First-principles data

Ni2 Sr1 Ti1 [P4/mmm, tetragonal]; r2SCAN; CIE 1976 lightness: 78; CIELAB red-green coordinate a*: 3; b* value: 12; C* (CIELAB color): 12
Ta4NiRh [I422]; r2SCAN; ε$_{2}$^inter(0.5 eV): 91; ε$_{2}$^inter(0.75 eV): 60; ε$_{2}$^inter(1 eV): 56; ε$_{2}$^inter(1.25 eV): 45; ε$_{2}$^inter(1.5 eV): 37; ε$_{2}$^inter(2 eV): 29
Cu7 Pd1 [Fm$\bar{3}$m, cubic]; r2SCAN; mean Bader atomic volume of palladium: 15.2 Å³; mean Bader atomic volume of copper: 11.5 Å³
MgGe2Br6 [C2/m]; HSE06; calculated band gap E$_{g}$: 3.29 eV
Ac1 Np1 O6 Y1 [P$\bar{3}$1c, trigonal]; r2SCAN+U; formation energy per atom: -3.50 eV/atom
Ca1 O12 Rh2 Sr7 [R32, rhombohedral]; r2SCAN; mean Bader atomic volume of strontium: 16.4 Å³; mean Bader atomic volume of calcium: 12.0 Å³; mean Bader atomic volume of rhodium: 10.7 Å³; mean Bader atomic volume of oxygen: 14.1 Å³
InTa5S8 [C2/m]; r2SCAN; mean Bader effective charge Q$_{B}$ of In: 0.72 e; mean Bader effective charge Q$_{B}$ of Ta: 1.65 e; mean Bader effective charge Q$_{B}$ of S: -1.12 e
Co3 Hf2 Si5 [Cmc2$_{1}$, orthorhombic]; r2SCAN; NN Co–Si separation: 2.22 Å; NN Hf–Co separation: 2.50 Å; NN Hf–Si separation: 2.70 Å
C1 Ca1 Ge1 Ru2 [Cmcm, orthorhombic]; r2SCAN; bare Drude plasma energy: 3.63 eV; lowest principal unscreened plasma frequency: 2.90 eV; lowest plasmon frequency: 15.58 eV; total solar absorptance of an opaque surface: 46 %; visible transmittance T$_{vis}$ at a film thickness of 10 nm: 34 %; width of the hyperbolic region: 0.00 eV
Ag1 In1 Mo2 O8 [P$\bar{3}$m1, trigonal]; r2SCAN; theoretical density: 4.70 g/cc
Sc2Pd3Au4 [C2/m]; r2SCAN; reflectance at 450 nm: 49 %; reflectance at 550 nm: 48 %; reflectance at 633 nm: 48 %; reflectance at 650 nm: 48 %
Ca2 Ge4 Pt3 Rh1 [P$\bar{4}$m2, tetragonal]; r2SCAN; bare Drude plasma energy: 4.29 eV; lowest principal unscreened plasma frequency: 2.09 eV; lowest plasmon frequency: 15.05 eV; plasmonic figure of merit −ε′/ε″ at 633 nm: 0.41; total solar absorptance of an opaque surface: 38 %; visible transmittance T$_{vis}$ at a film thickness of 10 nm: 31 %
V3CrMn4 [P4/mmm]; r2SCAN; mean Bader atomic volume of vanadium: 11.9 Å³; mean Bader atomic volume of chromium: 13.4 Å³; mean Bader atomic volume of manganese: 14.9 Å³
I8 K2 Mn3 [C2/m, monoclinic]; r2SCAN+U+rVV10; mean Bader effective charge Q$_{B}$ of K: 0.84 e; mean Bader effective charge Q$_{B}$ of Mn: 1.23 e; mean Bader effective charge Q$_{B}$ of I: -0.67 e
C$_{8}$H$_{16}$CuN$_{8}$Pt [P$\bar{1}$, triclinic]; r2SCAN+rVV10; hole mass m$_{h}$ at 22 degrees from [01$\bar{1}$]: 14 m₀; hole mass m$_{h}$ at 7 degrees from [1$\bar{1}$$\bar{1}$]: 31 m₀
Ag1 Al1 F6 Sr1 [P$\bar{3}$1c, trigonal]; r2SCAN shifted to the HSE06 gap; long-wavelength limit of the optical refractive index n$_{∞}$: 1.46; optical dielectric constant: 2.12; refractive index at a wavelength of 589 nm: 1.46; Δn(λ → ∞): 0.013; birefringence at a wavelength of 589 nm: 0.013; Abbe coefficient: 88